MS-B86bl gives monoclinic Sn$_{4}$PbCdSe$_{6}$ [C2/m] an onset of strong absorption (10 per μm) of 1.050 eV, a reflectance at 589 nm of 57.65 %, a refractive index at 589 nm of 4.789, an extinction coefficient at 589 nm of 3.423, a refractive index at 193 nm of 1.093 and an extinction coefficient at 193 nm of 1.422.
DFT (PBEsol) predicts that tetragonal MoRh$_{2}$Al$_{3}$ [P4/mmm] has a formation energy of -0.72 eV/atom.
DFT (r2SCAN) gives hexagonal Sr$_{2}$PdGa$_{3}$ [P$\bar{6}$m2] a formation energy of -0.64 eV/atom.
PBEsol+U gives tetragonal EuCuTeF [P4/nmm] a largest spin moment on one atom of 6.745 μB.
r2SCAN+D3(BJ) predicts that monoclinic C$_{5}$H$_{5}$ClIN [P2$_{1}$/m] has a theoretical smallest direct gap of 2.386 eV.
GW (G₀W₀@HSE06) predicts that hexagonal LaSH [P$\bar{6}$m2] (at 3 GPa) has a theoretical band gap of 3.36 eV.
DFT (r2SCAN) predicts that rhombohedral HgIn$_{4}$As$_{4}$Se [R3m] (+0.75% shear strain between [0001] and [1-100]) has a mean distance to the nearest neighbour of 2.623 Å, a shortest distance from As to its first shell of neighbours of 2.572 Å and a longest distance from As to its first shell of neighbours of 2.657 Å.
LAK gives cubic NaSrHfNbO$_{6}$ [F$\bar{4}$3m] a volume of 13.5 Å³/atom.